At the GGA-PBEsol level, EuNiSi₂(001) surface (Cmcm, no. 63) (6.0 Å thick layer) (remark: not the ground state) shows a net magnetization of 1.72 Bohr magnetons per atom.